DFT results

* strontium ruthenium niobium oxide (Sr2RuNbO6) (I4122), element: O, hole: whole: r2SCAN, with a whole hole (remark: may be 1 to 2 eV off in a magnet with no gap) O K-edge energy at the first inflection point (full core hole) 530.5 eV, photon energy of the first O K-edge NEXAFS peak (FCH) 531.5 eV, position of the most intense feature in the oxygen K-edge spectrum calculated with a full 1s hole 535.7 eV